Simulation summary

Within rev-vdW-DF2, a two-dimensional structure of Bi$_{2}$Po$_{2}$S (parallel-stacked bilayer, Po on top of Bi) is found to have an EA of 4.60 eV.
Within LDA, a two-dimensional structure of As$_{2}$STe$_{2}$ (bilayer, 180° twist, Te on top of S) is found to have an EA of 4.34 eV.
Within HSE06+D3, a two-dimensional structure of BSe (double layer, interlayer rotation 180°, Se–Se eclipsed across the interface) is found to have an EA of 2.71 eV.
Within r2SCAN, a two-dimensional structure of S$_{2}$SnZn (remark: doubtful) is found to have an EA of 3.16 eV.
A two-dimensional structure of HISeZr (bilayer, 180° twist, Se on top of I) was studied in r2SCAN (remark: doubtful), where its EA equals 2.57 eV.
Within LDA, a two-dimensional structure of HgSe$_{2}$Sn (parallel bilayer, Se-on-Se stacking) (remark: doubtful) is found to have an EA of 4.43 eV.
Within TASK, a sheet of Sb2S2Te is found to have an EA of 4.38 eV.
A two-dimensional structure of PSi was studied in r2SCAN+D3(BJ), where its EA equals 4.49 eV.
Within r2SCAN+rVV10, a two-dimensional structure of At$_{2}$Pb is found to have an EA of 3.72 eV.
A two-dimensional structure of H$_{2}$S$_{2}$Sr (parallel-stacked bilayer, H on top of S) was studied in LDA, where its EA equals 1.89 eV.
Within HSE06+D3, a sheet of Po3Bi2 (two layers, parallel, Po over a deeper Po) is found to have an EA of 4.51 eV.
Within r2SCAN+D3(BJ), a two-dimensional structure of SSb$_{2}$Se$_{2}$ (parallel bilayer, Se-on-Se stacking) is found to have an EA of 4.78 eV.
A two-dimensional structure of CaIMgSb (bilayer, 180° twist, I on top of Ca) was studied in rVV10, where its EA equals 3.75 eV.
A two-dimensional structure of CaClSTl (bilayer, 180° twist, Tl on top of S) was studied in rev-vdW-DF2 (remark: doubtful), where its EA equals 6.31 eV.
Within HSE06, a two-dimensional structure of GeSb$_{2}$Se$_{4}$ (remark: doubtful) is found to have an EA of 5.44 eV.
A two-dimensional structure of ordered Ga$_{0.5}$Al$_{0.5}$Se$_{0.5}$S$_{0.5}$ (parallel bilayer, Se-on-Se stacking) was studied in HSE06+D3 (remark: doubtful), where its EA equals 3.22 eV.